1. Si (Fd-3m, cubic), nitrogen at a substitutional silicon site at the extrinsic stacking fault on the (111) plane, charge state +1: r²SCAN (VASP) Bader charge of N (on the site nearest the fault plane) -2.1 e, shortest N-Si distance (on the site nearest the fault plane) 2.021 Å, displacement of N off its site (on the site nearest the fault plane) 0.00 Å, Bader charge of N (far from the fault) -2.1 e, shortest N-Si distance (far from the fault) 2.022 Å, displacement of N off its site (far from the fault) 0.00 Å
2. clean (111) facet of Cu, reaction Ru(dmbd)(CO)3 → Ru(dmbd)(CO)2* + CO* (Ru(dmbd)(CO)3 = tricarbonyl(2,3-dimethylbutadiene)ruthenium) at a full inhibitor layer of butanethiol (bound by BuSH → C4H9S* + ½ H2; 6.1 per nm²), less one molecule per cell,, 1.48 nm² surface unit cell: rev-vdW-DF2//r²SCAN+rVV10 (remark: not checked against measurements; the inhibitors move aside, over an unknown barrier) reaction energy (from the separated reactants to the adsorbed products) 1.11 eV
3. amorphous InGaZnO4 bearing 6.9 OH groups per square nanometer, surface Zn atom (bonded to 4 O; 1.1 Å below the adsorbate-free surface's top heavy atom) beside intact adsorbed WF6, surface coverage 0.86 nm⁻²: HSE06 ΔSCF on r²SCAN+rVV10 geometries (remark: its lab check passed, but had no case like this; one small patch, and a learned potential made the glass; the surface is metastable, as it has a lower form; a bond of the surface opens) core-level Zn 2p3/2 binding-energy shift (relative to the substrate's own line) 1.12 eV
4. amorphous In-Ga-Zn-O (In:Ga:Zn = 1:2:1), O atom (bonded to 1 In and 2 Ga; to 1 In, 1 Ga and 1 Zn without the defect; 1.62 Å from the defect) at an O vacancy (charge +2; the missing O was bonded to 1 In and 2 Ga; nearest metals In at 1.8 Å, Ga at 2.1 Å, Ga at 2.9 Å, Zn at 3.2 Å and Ga at 3.3 Å): HSE06 on r²SCAN geometries (remark: such values missed their lab check; a learned potential made the glass) quadrupole coupling C_Q of ¹⁷O 6.72 MHz
5. Si3Ge in the P-4m2 structure with 3.12% substitution of Ge by B (3.8×10²⁰ cm⁻³), atomically ordered alloy, neutral dopants on a regular lattice, r2SCAN cell of the dopant-free crystal, SOC off: LAK on r²SCAN geometries (remark: not checked against measurements) number of free holes per dopant 1
6. Ti5Si3 (P63/mcm, hexagonal), Si_Ti-V_Ti pair: r2SCAN (remark: not checked against measurements; uses lower magnetic states in which it wasn't relaxed) binding energy (positive if they attract) (Ti vacancy and Si on Ti's site) 0.11 eV
7. bare Ru(0001), tetrakis(dimethylamido)hafnium adsorbed on a full inhibitor layer of CF3COOH (bound by CF3COOH → C2O2F3* + ½ H2; 6.3 per nm²), less one molecule per cell,, 1.57 nm² cell: transition-state theory on optB88-vdW//r²SCAN+rVV10 (remark: not checked against measurements; the adsorbed precursor is ionized, so this holds only at about one per cell; with estimated vibrations) Arrhenius activation energy of molecular desorption (250 °C) 1.00 eV, log10 of the rate constant of molecular desorption in s⁻¹ (150 °C) 7.2, log10 of the rate constant of molecular desorption in s⁻¹ (250 °C) 9.5, log10 of the rate constant of molecular desorption in s⁻¹ (350 °C) 11.0
8. cyclo[CH(O)CHCHCHCHCH]* + * → cyclo[CCHCHCH(O)CHCH]* + H* over Mo(110): RPBE//rev-vdW-DF2 activation barrier from the adsorbed reactant 1.13 eV
9. TiSi (Pnma, orthorhombic), freestanding 0.73 nm (010) film, thickness 4 ML, temperature 300 K, current direction [001]: RPBE on rescaled r²SCAN geometries (remark: not checked against measurements; very sensitive to the Fermi level) ballistic conductance per width (Fermi level shifted by -0.2 eV) 3.31 G₀/nm, ballistic conductance per width (Fermi level shifted by -0.1 eV) 3.64 G₀/nm, ballistic conductance per width (Fermi level shifted by +0.1 eV) 3.92 G₀/nm, ballistic conductance per width (Fermi level shifted by +0.2 eV) 3.95 G₀/nm
10. aqueous conversion of [Ga(C2HO4)(H2O)5]²⁺ (octahedral, singlet, ligand bound by 1 carboxyl O, protonated at carboxyl O) to [Ga(C2HO4)(H2O)4]²⁺ (octahedral, singlet, ligand bound by 2 carboxyl O, protonated at carboxyl O), balanced by liquid water; ligand, in any protonation state: oxalate: ωB97M-V/SMD//B3LYP-D4 with 12 explicit outer waters and a learned potential's vibrations (remark: not checked against measurements; unsure by about 10 kJ/mol) standard Gibbs energy change at 25 °C 34.0 kJ/mol
11. perovskite SrHfO3 with 2 Ta for Hf and 1 Sr vacancy in 8 formula units, lowest arrangement found, stress-free, space group P1, pseudocubic axes a ≤ b ≤ c: PBEsol on r²SCAN+rVV10 geometries (remark: not checked against measurements) mean Born effective charge of Ta along a 7.12 e, mean Born effective charge of Ta along b 7.04 e, mean Born effective charge of Ta along c 7.10 e, mean Born effective charge of O along a -2.80 e, mean Born effective charge of O along b -2.79 e, mean Born effective charge of O along c -2.84 e
12. amorphous In-Ga-Zn-O (In:Ga:Zn = 3:2:1), O atom (bonded to 3 In; 3.78 Å from the defect) at an O vacancy (charge +2; the missing O was bonded to 2 In and 1 Ga; nearest metals In at 2.0 Å, In at 2.4 Å, Ga at 2.6 Å, Ga at 3.0 Å and Ga at 3.4 Å): r2SCAN (remark: not checked against measurements; a learned potential made the glass; without the cell's charged background, about 0.2 eV higher per unit of positive charge; with the core hole its sign may differ) initial-state O 1s binding-energy shift (relative to its element's mean in the defect-free film) -0.18 eV, initial-state O 1s binding-energy shift (relative to the same atom without the defect) -0.31 eV
13. TaCl5 on hydroxylated anatase TiO2(001) with 4.7 terminal OH per nm², molecularly adsorbed at 0.78 per nm²: RPBE-D3//r²SCAN+rVV10 (remark: not checked against measurements; the real surface's reconstruction is left out) adsorption energy (negative if bound) -1.33 eV
14. Cu2O(100) with 5.6 bridging OH per nm² (a model of copper's native oxide), reaction C4H12NOSi* + H* → C4H13NOSi at a full inhibitor layer of bis(dimethylamino)dimethylsilane (bound by SiMe2(NMe2)2 + H* → SiC4H12N* + C2H7N; 1.4 per nm²), 1.43 nm² cell: transition-state theory on optB88-vdW//r²SCAN+rVV10 (remark: r2SCAN+rVV10 missed its lab check on layers' densities and losses; a higher saddle may lie on the way; the saddle may be that of another motion) Arrhenius activation energy of the forward reaction (250 °C) 2.08 eV, log10 of the rate constant of the forward reaction in s⁻¹ (250 °C) -7.6, log10 of the reverse rate constant in s⁻¹ (250 °C) 11.3
15. gaseous Sb(OH)3, name: trihydroxoantimony: ωB97M-V//ωB97X-D3(BJ) Sb 5p share of the extra electron's orbital in the relaxed anion 77 %, O 2p share of the extra electron's orbital in the relaxed anion 20 %, root-mean-square radius of the extra electron's orbital in the relaxed anion 1.9 Å
16. bixbyite In2O3 (Ia-3, cubic), nearest-neighbor O_i–Ga_In pair, charge +2, on the In site with 6 O at 2.13 to 2.23 Å, atom: In with 6 O at 2.10 to 2.59 Å, 3.5 Å from the defect: r2SCAN Bader charge of In (ground state) 1.93 e, change in the Bader charge of In (from the perfect crystal) -0.01 e